- tetragonal AlVSbO$_6$ (P4$_2$nm): r2SCAN+U bulk modulus 237 GPa